DFT results

Compound; Symmetry; Case; Functional; Remark; Computed smallest direct gap [eV]
(010) orthorhombic Ga3N2P surface; Cmc21, orthorhombic; slab thickness = 8.8 Å; r²SCAN; -; 1.974
(100) monoclinic InAl5As6 surface; C2, monoclinic; slab thickness = 6.1 Å; HSE; -; 1.109
(110) tetragonal ordered MgSe0.5Te0.5 surface; I-42d, tetragonal; slab thickness = 4.4 Å; HISS; -; 4.232
Zr2Ni2GaSb; I-42d; (110) surface, 4.2 Å film; DFT-LDA; doubtful: the gap is so narrow that the bands may be crossed or inverted; 0.092
monoclinic InSb5Te9; Cm, monoclinic; 2D slab, 2-layer slab; r2SCAN+D4; -; 0.619
monoclinic MgSn4ZnO6; Cm, monoclinic; 2D slab, 1-layer-thick film; MS0; -; 2.675
triclinic BiTe2Br4; P-1, triclinic; 2D slab, 1-layer-thick film; HISS+SOC; -; 1.690
BaBiS2F; P4/nmm; (100) surface, 4.2 Å film; HSE; -; 2.223
RhBr3; C2/m; -; HSE06+D3; -; 2.811
(110) tetragonal MgC2 surface; P42/mnm, tetragonal; slab thickness = 5.5 Å; MGGAC; -; 3.873
(100) orthorhombic CsBi2F7 surface; Cmmm, orthorhombic; slab thickness = 3.6 Å; HISS; -; 5.803
Cu2GaAsSe4; I-42m; (100) surface, 14.2 Å film; HSE; -; 0.485